Computed values

PBEsol predicts that TiFe6Ge4Si2 in P6/mmm (uniaxial strain ε = -1.5% along [1-100]) (remark: doubtful) has a DOS within ~0.4 eV of EF of 0.915 states/eV per atom, a highest spin moment of any atom of 1.451 μ_B, an energy relative to the unstrained structure of 2.397 meV atom⁻¹ and a uniaxial tensile stress (negative in compression) of -4.256 GPa. mBEEF predicts that Ta8Co2AlGa in P422 ((001)-plane biaxial strain: -3%, cell clamped out of plane) has a DOS within ~0.4 eV of EF of 0.743 states/eV per atom.